crystal, space group, system, functional, maximum local spin moment [μ_B]
VCuCl2F, "C2/m, No. 12", under an applied pressure of 4.5 GPa, r²SCAN, 2.572